Computed values

According to r2SCAN on r2SCAN+rVV10 geometries, a free-standing (101) film of 8 cation layers cut from polar orthorhombic (Pca21) ZrO2 (polar axis c, at -1.5% biaxial strain, bare) (remark: not checked against measurements) has a parent-crystal energy at the film's strain, referenced to the bulk monoclinic P21/c phase at zero strain of 73.8 meV per cation.